DFT results

Calculations on N on O's site near the interface of SiO2 on Si(001) (0.3 Å into the Si from interface 2, at a site bonded to 2 Si) with HISS (remark: one site in one model; includes a wider rearrangement of the stack; its depth differs with its charge; the same calculation in HSE06 missed its lab check) yield a defect level (+1/0) above EV of silicon of 0.33 eV.
Calculations on H_i near the interfaces of the Hf0.5Zr0.5O2/SiO2/Si(001) stack (0.7 Å into a-SiO2 from interface 2 (first SiO2-Hf0.5Zr0.5O2 interface), bonded to 1 O for q = +1, to 1 Hf for q = -1) with r²SCAN (remark: one site in one model; one charge is only metastable; the H stays a proton, with its electrons on the stack's own atoms; its depth differs with its charge; the same calculation in HSE06 missed its lab check) yield a defect level (0/-1) above EV of silicon of -1.70 eV.
Calculations on an O vacancy with added H near the interface of Si4O5N2 on Si(001) (4.7 Å into the amorphous Si4O5N2 from interface 1) with r²SCAN (remark: one site in one model; one charge is only metastable; its depth differs with its charge; the same calculation in HSE06 missed its lab check) yield a defect level (0/-1) above EV of silicon of 1.33 eV.
With TASK, we obtain for an O vacancy near an interface of the HfO2/SiO2/Si(001) stack (3.6 Å inside the amorphous HfO2 layer from interface 3 (second SiO2/HfO2 boundary), 3 Hf neighbours bonded) (remark: one site in one model; not converged with the cell's size; a lower structure may be missing; the same calculation in HSE06 missed its lab check) a defect level (+2/0) above EV of silicon of 0.52 eV.